- CoAl4Ge (I4/mcm), spin-orbit: if heavy: r²SCAN electrical resistivity of a square nanowire 8 nm wide at 300 K (r2SCAN, with any SOC correction) 27.0 micro-ohm cm
- Mg2InH (P4/nmm), spin-orbit: if heavy: r²SCAN electrical resistivity of a square nanowire 8 nm wide at 300 K (r2SCAN, with any SOC correction) 14.2 micro-ohm cm
- NaIn2Se2 (R-3m, no. 166), spin-orbit: if heavy: r²SCAN electrical resistivity of a square nanowire 8 nm wide at 300 K (r2SCAN, with any SOC correction) 117.3 micro-ohm cm
- Mg2InB2 (P63/mmc, no. 194), spin-orbit: if heavy: r²SCAN electrical resistivity of a square nanowire 8 nm wide at 300 K (r2SCAN, with any SOC correction) 17.3 micro-ohm cm
- NbMoN2 (P-6m2, no. 187), spin-orbit: if heavy: r²SCAN electrical resistivity of a square nanowire 8 nm wide at 300 K (r2SCAN, with any SOC correction) 32.5 micro-ohm cm
- Pd5CuZn3 (P-31m), spin-orbit: if heavy: r²SCAN electrical resistivity of a square nanowire 8 nm wide at 300 K (r2SCAN, with any SOC correction) 24.5 micro-ohm cm
- ReB2-type RuB2 (P63/mmc), spin-orbit: if heavy: r²SCAN electrical resistivity of a square nanowire 8 nm wide at 300 K (r2SCAN, with any SOC correction) 19.5 micro-ohm cm
- Pd5Zn2 (I4/mmm, no. 139), spin-orbit: if heavy: r²SCAN electrical resistivity of a square nanowire 8 nm wide at 300 K (r2SCAN, with any SOC correction) 11.2 micro-ohm cm
- Be16BC7 (Fm-3m, no. 225), spin-orbit: if heavy: r²SCAN electrical resistivity of a square nanowire 8 nm wide at 300 K (r2SCAN, with any SOC correction) 40.6 micro-ohm cm
- Sr2As (R-3m), spin-orbit: if heavy: r²SCAN electrical resistivity of a square nanowire 8 nm wide at 300 K (r2SCAN, with any SOC correction) 81.5 micro-ohm cm
- Ti4AlSiN2 (Pmmn, no. 59), spin-orbit: if heavy: r²SCAN electrical resistivity of a square nanowire 8 nm wide at 300 K (r2SCAN, with any SOC correction) 23.6 micro-ohm cm
- In2PS (I41/amd, no. 141), spin-orbit: if heavy: r²SCAN electrical resistivity of a square nanowire 8 nm wide at 300 K (r2SCAN, with any SOC correction) 25.2 micro-ohm cm
- tetragonal CrB, spin-orbit: if heavy: r²SCAN electrical resistivity of a square nanowire 8 nm wide at 300 K (r2SCAN, with any SOC correction) 22.6 micro-ohm cm
- V2MoRu (Fm-3m), spin-orbit: if heavy: r²SCAN electrical resistivity of a square nanowire 8 nm wide at 300 K (r2SCAN, with any SOC correction) 34.7 micro-ohm cm
- Sc4GaGe3O4 (P3m1, no. 156): r²SCAN electrical resistivity of a square nanowire 8 nm wide at 300 K (r2SCAN, with any SOC correction) 53.2 micro-ohm cm, electron Drude lifetime τ_D at T = 300 K from r2SCAN, with spin–orbit correction if any 10.7 fs, phonon-limited resistivity at 77 K from the Ziman formula (r2SCAN, including any spin-orbit correction) 8.66 micro-ohm cm, r2SCAN plasma energy including any spin-orbit correction 3.00 eV, temperature coefficient of the phonon-limited resistivity at 300 K (r2SCAN, with any spin-orbit correction) 0.366 % per K, ratio of the largest to the smallest principal resistivity 1114.41
- Sc8C3S5 (R-3m), spin-orbit: if heavy: r²SCAN electrical resistivity of a square nanowire 8 nm wide at 300 K (r2SCAN, with any SOC correction) 54.0 micro-ohm cm